When Nb substituting for Si in orthorhombic BeSiN2 (Pna21) (1 in 8) is calculated with r2SCAN+rVV10 (remark: doubtful: it includes the strain energy of another functional's geometry), the substitution energy is 3.56 eV.

When chlorine incorporated on the oxygen sublattice (site 3 of 4) in Ag2 As1 Cu1 O4 (No. 1) (on 1 of 16 sublattice sites) is calculated with AM05 (remark: doubtful: it includes the strain energy of another functional's geometry), the substitution energy is 0.91 eV.

When chlorine incorporated on the oxygen sublattice in Cu1 O1 S1 Sc1 (No. 166) (on 1 of 8 sublattice sites) is calculated with LDA (remark: doubtful: it includes the strain energy of another functional's geometry), the substitution energy is 4.71 eV.

When lead incorporated on the copper sublattice in 2H-CuAlO₂ (No. 194) (on 1 of 8 sublattice sites) is calculated with PBEsol, the substitution energy is 1.36 eV.

We ran rMS-RPBEl on beryllium incorporated on the silicon sublattice in A15 V₃Si (No. 223) (on 1 of 8 sublattice sites) and found that its substitution energy is 2.12 eV.

When In substituting for Na (site 1 of 2) in C14 Laves phase Na2Ba (P63/mmc) (1 in 24) is calculated with PBEsol, the substitution energy is -0.60 eV.

We ran HSE06 on Se substituting for S (site 1 of 2) in Ba2CaB2S6 (C2/m) (1 in 18) (remark: doubtful: it includes the strain energy of another functional's geometry) and found that its substitution energy is 0.40 eV.

When strontium incorporated on the potassium sublattice in Al1 H6 K2 Li1 (No. 225) (on 1 of 8 sublattice sites) is calculated with LDA (remark: doubtful: it includes the strain energy of another functional's geometry), the substitution energy is 0.03 eV.

We ran r2SCAN on hafnium incorporated on the vanadium sublattice (site 2 of 4) in Nb3 V8 Zr1 (No. 156) (on 1 of 24 sublattice sites) and found that its substitution energy is 0.92 eV.

We ran r2SCAN on oxygen incorporated on the nitrogen sublattice (site 2 of 2) in Hf4 In1 N3 (No. 194) (on 1 of 18 sublattice sites) and found that its substitution energy is -0.58 eV.

When magnesium incorporated on the indium sublattice (site 2 of 6) in ordered In₀.₇₅Ga₀.₂₅As₀.₈₇₅Sb₀.₁₂₅ (No. 8) (on 1 of 18 sublattice sites) is calculated with r2SCAN+rVV10+SOC (remark: doubtful: it includes the strain energy of another functional's geometry), the substitution energy is -0.05 eV.

We ran rVV10 on lithium incorporated on the platinum sublattice (next to 3 Pt and 3 Te) in Pt2 Te3 (No. 12) (on 1 of 12 sublattice sites) and found that its substitution energy is 0.41 eV.

When Ni substituting for Mn in theta-MnN (I4/mmm) (1 in 16) is calculated with PBEsol, the substitution energy is 1.60 eV.

When cadmium incorporated on the aluminum sublattice (site 1 of 3) in Al6 Cu1 Pt1 (No. 47) (on 1 of 24 sublattice sites) is calculated with PET-OMat-S (machine-learned potential), the substitution energy is 0.66 eV.

When V substituting for Mn in ZrTi3Mn2 (P4/mmm) (1 in 8) is calculated with r2SCAN+rVV10, the substitution energy is 0.29 eV.

We ran HSE06 on sulfur incorporated on the tellurium sublattice (3-fold site) in Chevrel-phase Mo₃Te₄ (on 1 of 16 sublattice sites) (remark: doubtful: it includes the strain energy of another functional's geometry) and found that its substitution energy is -0.60 eV.

We ran PBEsol on Cl substituting for I (site 1 of 2) in KScTl2I6 (R3) (1 in 18) and found that its substitution energy is -0.84 eV.

We ran HSE06 on phosphorus incorporated on the nitrogen sublattice in Mo1 N1 Na5 O4 (No. 63) (on 1 of 4 sublattice sites) and found that its substitution energy is 0.77 eV.

When yttrium incorporated on the calcium sublattice in Ca1 Ni1 O3 (No. 167) (on 1 of 8 sublattice sites) is calculated with optB88-vdW (remark: doubtful: it includes the strain energy of another functional's geometry), the substitution energy is -3.60 eV.

When chlorine incorporated on the aluminum sublattice in Al6 Ge5 (No. 167) (on 1 of 24 sublattice sites) is calculated with HSE06, the substitution energy is 0.64 eV.

When zinc incorporated on the aluminum sublattice in Al2 Au5 (No. 2) (on 1 of 8 sublattice sites) is calculated with HSE06, the substitution energy is 0.43 eV.

When tantalum incorporated on the tungsten sublattice (next to 9 Al and 3 Cu) in Ag1 Al8 Cu1 W2 (No. 149) (on 1 of 6 sublattice sites) is calculated with r2SCAN-L (remark: doubtful: it includes the strain energy of another functional's geometry), the substitution energy is -0.22 eV.

We ran r2SCAN on molybdenum incorporated on the copper sublattice in delafossite LaCuO₂ (on 1 of 8 sublattice sites) and found that its substitution energy is 2.43 eV.

When Mg substituting for Al (site 4 of 4) in In3Al4As4Sb3 (Cm) (1 in 12) is calculated with vdW-DF-cx (remark: doubtful: it includes the strain energy of another functional's geometry), the substitution energy is 0.25 eV.